interstitial H in amorphous In-Ga oxide (In:Ga = 1:5), 180-atom sample no. 1 | HISS (remark: a learned potential made the glass; not checked against measurements) | position of the (+1/-1) defect level below the bottom of the conduction band (energetically most favourable site for each charge, hydride centres only at -1): -0.12 eV | (+1/-1) charge transition level below the conduction band minimum, between the most stable site of each charge state: -0.07 eV
an O vacancy in amorphous In-Zn oxide (In:Zn = 2:1), mean over 3 sites with 4 In around the O site | HSE06 (remark: a learned potential made the glass; not checked against measurements; the RPA puts such levels lower in energy; leaves out sites that trap nothing; some of its traps are shallow in r2SCAN, and may ionise in a larger cell) | (0/2+) charge transition level below the CBM: -0.55 eV | E$_{c}$ − E(+2/0), both charge states taken after any downhill hop: -0.72 eV | +2/0 transition level below the conduction band, with both charges kept at one site: -0.36 eV
substitutional N at the O site in a-InGaZnO with In:Ga:Zn = 3:1:2, at an O site originally bonded to Zn at 1.93 Å, Zn at 1.94 Å, In at 2.05 Å | HISS (remark: a learned potential made the glass; not checked against measurements, and a related check on crystals missed; one site in one model) | (-/+) charge transition level below the CBM: 0.94 eV | (-/+) charge transition level above the VBM: 2.15 eV
substitutional N at the O site in amorphous InGaZnO$_{4}$, at an O site originally bonded to Ga at 1.92 Å, Zn at 1.94 Å, Zn at 1.99 Å, Zn at 2.06 Å | HISS (remark: a learned potential made the glass; not checked against measurements, and a related check on crystals missed; one site in one model) | (-/+) charge transition level below the CBM: 1.61 eV | (-/+) charge transition level above the VBM: 1.82 eV
N on O's site in amorphous In-Ga-Zn oxide (In:Ga:Zn = 2:1:2), at an O site originally bonded to Ga at 1.90 Å, Zn at 2.05 Å, Zn at 2.05 Å, Zn at 2.05 Å | r2SCAN (remark: a learned potential made the glass; not checked against measurements, and a related check on crystals missed; the RPA puts such levels lower in energy; one site in one model) | (-/+) charge transition level below the CBM: -0.06 eV
N on O's site in amorphous In2O3, mean over sites | HSE06 (remark: a learned potential made the glass; not checked against measurements, and a related check on crystals missed; a single hole may be bound too weakly) | (0/+) charge transition level below the CBM: 0.16 eV | (-/0) charge transition level below the CBM: 0.34 eV | (0/+) charge transition level above the VBM: 1.85 eV | (-/0) charge transition level above the VBM: 1.67 eV
O-site vacancy in amorphous quaternary In–Ga–Zn–O, In:Ga:Zn = 1:3:2, 168-atom sample no. 3 | HSE06 (remark: a learned potential made the glass; not checked against measurements; the RPA puts such levels lower in energy) | (+2/0) charge transition level below the conduction band minimum, between the most stable site of each charge state: 0.28 eV
N on O's site in amorphous In-Ga oxide (In:Ga = 2:1), mean over sites | HISS (remark: a learned potential made the glass; not checked against measurements, and a related check on crystals missed) | (-/+) charge transition level below the CBM: 0.96 eV | (-/+) charge transition level above the VBM: 2.45 eV
O_i defect in amorphous In-Ga oxide, cation ratio In:Ga = 1:2, at a site where it rests at charge 0 as a peroxide ion, with O bonded to Ga at 1.90 Å, Ga at 2.05 Å, and O bonded to Ga at 1.97 Å, Ga at 2.01 Å | HSE06 (remark: a learned potential made the glass; not checked against measurements, and a related check on crystals missed; the RPA puts such levels lower in energy; one site in one model; includes a lasting rearrangement of the glass) | (2-/0) charge transition level below the CBM: 1.36 eV
H interstitial in amorphous In-Ga-Zn-O (In:Ga:Zn = 1:4:1), 174-atom sample no. 6 | HSE06 (relaxed in HSE06) (remark: a learned potential made the glass; not checked against measurements; the RPA puts such levels lower in energy) | position of the (+1/-1) defect level below the bottom of the conduction band (energetically most favourable site for each charge, hydride centres only at -1): -0.34 eV | (+1/-1) charge transition level below the conduction band minimum, between the most stable site of each charge state: -0.06 eV
O interstitial in amorphous In-Ga-Zn-O (In:Ga:Zn = 5:1:3), at a site where it rests at charge 0 as a peroxide ion, with O bonded to In at 2.17 Å, In at 2.21 Å, and O bonded to Zn at 2.00 Å, Zn at 2.07 Å, Zn at 2.19 Å | r2SCAN (remark: a learned potential made the glass; not checked against measurements, and a related check on crystals missed; a single hole may be bound too weakly; one site in one model) | (-/0) charge transition level below the CBM: 0.89 eV | (2-/-) charge transition level below the CBM: 0.69 eV | (-/0) charge transition level above the VBM: 0.20 eV | (2-/-) charge transition level above the VBM: 0.39 eV
O-site vacancy in amorphous quaternary In–Ga–Zn–O, In:Ga:Zn = 2:1:1, 171-atom sample no. 3 | HSE06 (remark: a learned potential made the glass; not checked against measurements; the RPA puts such levels lower in energy) | (+2/0) charge transition level below the conduction band minimum, between the most stable site of each charge state: -0.33 eV
O_i defect in amorphous In-Ga oxide, cation ratio In:Ga = 1:1, at a site where it rests at charge 0 as a peroxide ion, with O bonded to In at 2.17 Å, In at 2.19 Å, and O bonded to Ga at 1.96 Å, Ga at 2.20 Å, In at 2.29 Å | HSE06 (remark: a learned potential made the glass; not checked against measurements, and a related check on crystals missed; the RPA puts such levels lower in energy; one site in one model) | (2-/0) charge transition level below the CBM: 0.98 eV
O_i defect in amorphous Ga-Zn oxide, cation ratio Ga:Zn = 5:1, at a site where it rests at charge 0 as a peroxide ion, with O bonded to Ga at 1.93 Å, Ga at 1.95 Å, and O bonded to Ga at 2.02 Å, Ga at 2.04 Å | r2SCAN (remark: a learned potential made the glass; not checked against measurements, and a related check on crystals missed; a single hole may be bound too weakly; one site in one model; includes a lasting rearrangement of the glass) | (-/0) charge transition level below the CBM: 1.37 eV | (2-/-) charge transition level below the CBM: 1.61 eV | (-/0) charge transition level above the VBM: 0.77 eV | (2-/-) charge transition level above the VBM: 0.52 eV
Ge_N defect in a freestanding h-BN monolayer | r2SCAN+rVV10+SOC (remark: the conduction band edge is a weakly bound state; such values missed their lab check) | (0/+) charge transition level below the CBM: 4.98 eV | (-/0) charge transition level below the CBM: 2.47 eV
self-trapped hole center in the peroxide configuration (q = +2) in amorphous In-Ga-Zn oxide (2:3:1 cation ratio), on atoms within a few Å of an O site at the top of the valence band, originally bonded to Ga at 1.89 Å, Zn at 2.12 Å, In at 2.24 Å, In at 2.33 Å | r2SCAN (remark: a learned potential made the glass; not checked against measurements, and a related check on crystals missed; one site in one model; the holes would rather be in the valence band) | (0/2+) charge transition level below the CBM: 1.82 eV | (0/2+) charge transition level above the VBM: -0.23 eV